Compound  Symmetry  Case  Functional  Remark  Result  experimental value
GaAlNP  P-6m2  -  DFT (PBE)  -  cell parameter a 3.727 angstrom; unit-cell parameter c 5.238 angstrom; ρ 3.733 g/cc; mean nearest-neighbour distance 2.152 angstrom  -
KHfPBr2  P-6m2  -  DFT (PBEsol)  -  frequency of the lowest Γ-point optical mode (negative values denote imaginary frequencies) 54.90 cm⁻¹  -
In2AlN3  P3m1, no. 156  biaxially strained by +2% in the (0001) plane  DFT (PBE)  -  orientationally averaged effective hole mass (harmonic average) 0.209 m_e; energy relative to the unstrained structure 8.632 meV atom⁻¹; average in-plane stress (tensile positive) 5.067 GPa  -
GaInO3  C2/m, no. 12  at 6 GPa  HSE06@PBE  -  calculated minimum direct energy gap 3.232 eV  GaInO3 (β-Ga2O3 type, C2/m) at ambient pressure: band gap 3.3 eV (approximate)
Pd2Si  P63/mmc  at 6 GPa  DFT (PBE)  -  cell parameter a 4.174 angstrom; unit-cell parameter c 5.560 angstrom; ρ 9.539 g/cc; mean nearest-neighbour distance 2.533 angstrom; average distance from the Si site to its 11 nearest neighbors 2.680 angstrom  Pd2Si (hexagonal) at ambient pressure: density 9.462 g/cm³ (large cell with 96 formula units, X-ray density)
CaPbTi2O6  Imm2, no. 44  -  DFT (PBE)  -  conduction-band effective mass 1.10 m_e  -
InBPAs  R3m, no. 160  -  DFT-LDA  -  volume per atom 19.0 Å^3/atom  -
AsTe  Fm-3m, no. 225  ε_[111] = +1.6%, uniaxial  DFT (PBEsol)  doubtful  DOS within ~0.2 eV of EF 0.539 states/eV per atom; avg. Fermi velocity vF 14.75 10⁵ m/s  -